DFT results

HSE run on LiNbO3-type zinc metatitanate (space group No. 161) finished: calculated largest eigenvalue gap in the neighborhood of the Fermi level = 4.478 eV, calculated ε(lowest unoccupied) − ε(highest occupied) = 4.478 eV; vs lab value: ZnTiO3 (R-3): band gap = 3.1 eV
PBE0 run on AlN3Sc2 (space group No. 164) finished: calculated largest eigenvalue gap in the neighborhood of the Fermi level = 2.143 eV, calculated ε(lowest unoccupied) − ε(highest occupied) = 2.143 eV
HSE06@PBE run on GeO6SiSn (space group No. 1), neutral oxygen vacancy (site 5 of 6), 27-atom cell finished: calculated largest eigenvalue gap in the neighborhood of the Fermi level = 4.376 eV, calculated ε(lowest unoccupied) − ε(highest occupied) = 4.376 eV
GGA-PBE run on AlInO3 (space group No. 194), magnesium incorporated on the aluminum sublattice, 1 in 6 finished: calculated largest eigenvalue gap in the neighborhood of the Fermi level = 2.131 eV, calculated ε(lowest unoccupied) − ε(highest occupied) = 0.000 eV